{"compound": "gas-phase reaction SiBr3I → SiBr2I + Br", "method": "r²SCAN-D4//PBE0-D3(BJ)", "remark": "not checked against measurements", "ΔHr(T = 298 K) [kJ/mol]": 344.7}
{"compound": "bare (110) face of molybdenum", "system": "reaction [C6H17N2Si]* + Mo(C6H6)2 → [C6H17N2Si]Mo(C6H6)* + C6H6 at a full inhibitor layer of bis(dimethylamino)dimethylsilane (bound by SiMe2(NMe2)2 → SiC6H17N2* + ½ H2; 2.0 per nm²), supercell area of 1.54 nm²", "method": "r²SCAN+rVV10", "remark": "not checked against measurements; a spectator ligand has slipped on or left its metal; a structure isn't fully relaxed; from a constrained structure, not a true saddle", "transition-state level, with the zero of energy at the separated reactants [eV]": 1.94}
{"compound": "gaseous WF5(OiPr)", "system": "name: pentafluoro(isopropoxo)tungsten", "method": "ωB97X-D3(BJ)", "largest angle subtended at W by F and O [°]": 173}
{"compound": "polar orthorhombic (Pca21) ZrO2 with Be on 3.12% of the cation sites and compensating vacancies on 1.56% of the O sites", "system": "(111) film at +2% biaxial strain, one quasi-random Zr31BeO63 cell", "method": "r²SCAN+rVV10", "volume/cation [Å3]": 34.64, "average polar anion displacement relative to the fluorite structure [Å]": 0.221, "mean in-plane stress (tensile positive) [GPa]": 4.6}
{"compound": "surface-bound CH2CHCH on silicon-terminated TaSi2(10-12)", "method": "rev-vdW-DF2", "shortest interfacial C–Si bond, adsorbate C to surface Si [Å]": 1.84, "shortest interfacial C–Ta bond, adsorbate C to surface Ta [Å]": 2.35, "longest C–H bond in the adsorbed species [Å]": 1.11, "d_max(C-C) within the adsorbate [Å]": 1.48}
{"compound": "amorphous In-Ga-Zn-O (In:Ga:Zn = 5:1:3)", "system": "O atom (bonded to 2 In and 2 Zn; 3.40 Å from the defect) at an O vacancy (charge +2; the missing O was bonded to 2 In, 1 Ga and 1 Zn; nearest metals In at 2.3 Å, In at 2.3 Å, Zn at 2.5 Å, Ga at 2.9 Å and In at 3.3 Å)", "method": "LAK on r²SCAN geometries", "remark": "such values missed their lab check; a learned potential made the glass; the structure isn't a minimum in HSE06; includes a lasting rearrangement of the glass", "C_Q(¹⁷O) [MHz]": 3.06}
{"compound": "zincblende Si0.5Ge0.5", "space_group": "No. 216", "system": "interstitial Mn, ordered compound, not a random alloy, M_tot(q = +1) = 4 μB, M_tot(q = 0) = 3 μB", "method": "HISS", "remark": "the spin is unsure; one charge would lose its carrier to a band; such values missed their lab check", "vertical absorption energy for exciting an electron from the defect at charge 0 to the conduction band [eV]": 0.08, "vertical photoluminescence energy for hole capture at charge 0 [eV]": 1.27}
{"compound": "a-SiO2 slab with 4.1 surface OH per nm²", "system": "reaction C2H3O2* + H2 → AcOH + H* at a full inhibitor layer of acetic acid (bound by AcOH + OH* → C2H3O2* + H2O; 3.4 per nm²), supercell area of 1.45 nm²", "method": "r²SCAN+rVV10", "remark": "one patch of a glass that a learned potential made; the slab has a lower form", "Bader atomic charge of the Si atom taking part in the reaction, at the transition state [e]": 3.28}
{"compound": "clean AlN(10-10) surface", "system": "recoil ejection of Al from the surface, PKA: Al with 3 Al–N bonds to the surface, depth from topmost atom: 0.21 Å, direction: outward normal, cell: 0.93 nm², temperature: 0 K", "method": "r²SCAN molecular dynamics", "remark": "not checked against measurements", "residual outward Ek of escaped Al (est., E_recoil = 13.92 eV) [eV]": 0.24, "residual outward Ek of escaped Al (est., E_recoil = 14.69 eV) [eV]": 1.02, "residual outward Ek of escaped Al (est., E_recoil = 16.72 eV) [eV]": 2.99}
{"compound": "gas-phase dissociative electron attachment e⁻ + WCl5(PMe3) → WCl4(PMe3)⁻ + Cl", "method": "ωB97M-V//ωB97X-D3(BJ)", "remark": "not checked against measurements; far from the other functionals", "reaction threshold energy from thermochemistry at 0 K [eV]": 0.38}
{"compound": "a-HfO2 slab with 6.7 surface OH per nm²", "system": "reaction O-H* + WF6 → O-WF5* + HF, supercell area of 1.19 nm²", "method": "r²SCAN+rVV10", "remark": "not checked against measurements; one patch of a glass that a learned potential made", "reaction energy to the adsorbed products, relative to the separated reactants [eV]": -1.68, "reaction energy from the separated reactants to the separated products [eV]": -0.92, "desorption energy of the gaseous by-product [eV]": 0.76}
{"compound": "the gas-phase reaction InMeF2 → InF2 + Me", "method": "a collision-limit estimate on PBE0-D3(BJ)", "remark": "not checked against measurements", "log10 of an upper bound on the high-pressure rate constant in s⁻¹ at 200 °C": -10.3, "log10 of an upper bound on the high-pressure rate constant in s⁻¹ at 300 °C": -5.3, "log10 of an upper bound on the high-pressure rate constant in s⁻¹ at 400 °C": -1.8}
{"compound": "low-density a-InGaZnO4 (ρ = 4.75 g/cm³)", "system": "In atom (with a share of the trapped electrons; neighbours O at 2.09, 2.15 and 2.18 Å; nearest metal Zn at 2.79 Å; 1.62 Å from the defect) at an O vacancy (charge 0; the missing O was bonded to 1 In, 1 Ga and 1 Zn; nearest metals In at 1.6 Å, Ga at 1.7 Å, Zn at 1.8 Å, In at 3.7 Å and Zn at 4.0 Å)", "method": "r2SCAN", "remark": "not checked against measurements; a learned potential made the glass; with the core hole its sign may differ", "initial-state contribution to the In 1s binding energy shift from the average over In atoms in the defect-free film [eV]": 0.73, "initial-state In 1s core-level binding energy shift relative to the same atom in the defect-free structure [eV]": 0.29}
{"compound": "fluorite calcium fluoride", "system": "H-for-F substitution", "method": "HSE06", "remark": "the host's gap may be too narrow", "(0/2+) charge transition level above the VBM [eV]": 4.65, "(0/2+) charge transition level below the CBM [eV]": 4.79}
{"compound": "bare Co(0001)", "system": "surface Co atom (bonded to H and 9 Co; level with the adsorbate-free surface's top heavy atom; one of 2 alike) beside reacted Si2H6 (split into H4Si2 (on Co) and 2 × H (on Co)), coverage 1.19 per nm²", "method": "r²SCAN ΔSCF on r²SCAN+rVV10 geometries", "remark": "its lab check passed, but had no case like this; other products may be lower; about the mean of a spin-split line", "Co 2p3/2 BE shift from the substrate signal [eV]": -0.03, "initial-state Co 2p3/2 chemical shift referenced to the substrate signal [eV]": -0.04, "final-state relaxation term in BE(Co 2p3/2) − BE(substrate Co 2p3/2) [eV]": 0.01}
{"compound": "nitrogen-on-oxygen substitutional defect in amorphous indium-gallium-zinc oxide (In:Ga:Zn molar ratio of 2:1:2)", "system": "where the host O had one 1.82 Å bond to Ga and three bonds to In of 2.17, 2.27 and 2.31 Å", "method": "HSE06", "remark": "a learned potential made the glass; not checked against measurements, and a related check on crystals missed; the RPA puts such levels lower in energy; one site in one model", "(-/+) charge transition level below the CBM [eV]": 1.13}
{"compound": "gas-phase dissociative electron attachment e⁻ + 4-CF3C6H4NH2 → C6H6N (SMILES Nc1cc[c]cc1) + CF3⁻", "system": "parent molecule: 4-(trifluoromethyl)aniline", "method": "ωB97M-V//ωB97X-D3(BJ)", "remark": "not checked against measurements", "reaction threshold energy from thermochemistry at 0 K [eV]": 3.11}
{"compound": "cubic zinc sulfide (ZnS)", "space_group": "No. 216", "system": "(111) ISF, 2% biaxial tensile strain in the plane, periodic repeat of 52 Å", "method": "HSE06 on r²SCAN geometries", "remark": "not checked against measurements", "computed band gap of the perfect crystal [eV]": 3.122}
{"compound": "MoH4⁻ formation by gas-phase elimination of atomic H from MoH5⁻", "method": "ωB97M-V//ωB97X-D3(BJ)", "remark": "not checked against measurements", "dissociation energy (T = 0 K) [eV]": 2.40}
{"compound": "gas-phase reaction NbF4(NHtBu) → NbF4 + NHtBu", "method": "CCSD(T)//PBE0-D3(BJ)", "remark": "not checked against measurements", "BDE at 298 K [kJ/mol]": 333.4}
{"compound": "Ru substituting for Ir in amorphous Ir45Ta55", "system": "averaged over sites", "method": "RPBE on r²SCAN geometries", "remark": "not checked against measurements; a learned potential made the glass; only 2 sites gave a value; sites were chosen for an easy hop of the host's atom", "binding energy with an adjacent iridium vacancy, positive when binding is favorable [eV]": -0.07, "migration barrier into a neighboring Ir vacancy [eV]": 0.86}
{"compound": "PF3 adsorbed on the Si-precovered (13.0 nm⁻²), Ni/Si-terminated (111) surface of NiSi", "system": "A = 1.54 nm²", "method": "rev-vdW-DF2", "remark": "the search may have missed a lower arrangement of the layer", "total net Bader charge summed over the adsorbate atoms [e]": -0.29, "change in work function due to adsorption [eV]": 0.29, "largest harmonic frequency of the adsorbed species [1/cm]": 784}
{"compound": "monoclinic ordered Ga0.125Al0.875N", "space_group": "No. 8", "system": "As-for-N substitution, ordered alloy structure, 2a position with a local environment of 3 Al and 1 Ga, site–neighbour distances averaging 1.91 Å", "method": "r²SCAN with HSE06 band edges + a polaron self-interaction correction", "remark": "may be too deep; the host's gap may be too narrow", "(0/+) charge transition level above the VBM [eV]": 1.37, "(0/+) charge transition level below the CBM [eV]": 3.86}
{"compound": "Ta on Pd(111) in pseudomorphic registry", "system": "3 monolayers", "method": "r²SCAN+rVV10", "remark": "the program warned about an electronic state; the slab's magnetism may be an artefact", "Φ [eV]": 5.43, "nearest-neighbour distance between first-layer atoms and substrate Pd atoms [Å]": 2.74, "mean Bader charge per first-layer atom [e]": 0.39, "unsigned Hirshfeld spin moment per atom in the outermost layer [μB]": 0.00, "d-band center of the top layer relative to the Fermi level [eV]": 1.05}
{"compound": "Pca2₁ Hf0.5Zr0.5O2 with 3.12% Mg on cation sites, compensated by vacancies on 1.56% of O sites", "system": "(111) layer biaxially strained by 0%, one Zr16Hf15MgO63 quasirandom cell, no configurational averaging", "method": "r2SCAN", "remark": "not checked against measurements", "unit-cell dimension a [Å]": 5.259, "unit-cell parameter b [Å]": 5.057, "lattice constant c [Å]": 5.087}
{"compound": "gas-phase reaction Ru(acac)2(CO)2 → Ru(acac)2(CO) + CO", "system": "acac: acetylacetonate", "method": "a collision-limit estimate on ωB97M-V//PBE0-D3(BJ) with Lindemann falloff", "remark": "not checked against measurements", "log10 of the upper-bound first-order rate constant (s⁻¹) at 300 °C under 100 Pa of N2": 3.8}
{"compound": "Al atom inserted into amorphous SrTiO3", "system": "q = +3, midgap Fermi level, mean over the most stable site in each supercell", "method": "r²SCAN+rVV10 on r²SCAN geometries", "remark": "not checked against measurements; a learned potential made the glass", "solution energy referenced to bulk Al [eV]": -4.33, "solution energy relative to a free aluminum atom [eV]": -8.07}
{"compound": "amorphous Si3N4 with 4.3 NH2 and 4.3 NH per nm²", "system": "reaction [C6H4N3]* + Mo(CO)6 → [C6H4N3]Mo(CO)5* + CO at a full inhibitor layer of benzotriazole (bound by benzotriazole + NH2* → C6H4N3* + NH3; 3.4 per nm²), less one molecule per cell,, 1.16 nm² cell", "method": "rev-vdW-DF2//r²SCAN+rVV10", "remark": "not checked against measurements; its edge-sharing tetrahedra may be unusually reactive; one patch of a glass that a learned potential made; the separated products may be too high; the slab has a lower form", "reaction energy from the separated reactants to the separated products [eV]": 0.69}
{"compound": "bare Cu(111)", "system": "tricarbonyl(trimethylenemethane)ruthenium adsorbed on a full inhibitor layer of benzotriazole (bound by benzotriazole → C6H4N3* + ½ H2; 4.7 per nm²), 1.48 nm² cell", "method": "transition-state theory on optB88-vdW//r²SCAN+rVV10", "remark": "not checked against measurements; with estimated vibrations", "150 °C rate constant for desorption as the intact molecule, as log10(k/s⁻¹)": 12.2}
{"compound": "clean Si(001)-(2×1)", "system": "neutral As atom on Si's site, surface supercell of 2.36 nm²", "method": "rev-vdW-DF2//r²SCAN+rVV10", "remark": "r2SCAN+rVV10 missed its lab check", "segregation energy from layer 9 to layer 6, negative if favorable [eV]": -0.11}
{"compound": "interstitial N2 molecule in amorphous In-Ga-Zn oxide (In:Ga:Zn = 2:2:1)", "system": "site beside a cavity, molecular N2 when q = 0, no metal–N bond at either end, n-type limit with EF at the CBM, vs. N2 gas", "method": "HISS", "remark": "a learned potential made the glass; not checked against measurements; without dispersion; one site in one model", "E_form, charge state 0 [eV]": 1.27}
{"compound": "gas-phase dissociative ionization e⁻ + GaMe3(NHMe2) → GaMe3⁺ + HNMe2 + 2 e⁻", "method": "ωB97M-V//ωB97X-D3(BJ)", "remark": "not checked against measurements", "reaction threshold energy from thermochemistry at 0 K [eV]": 9.43}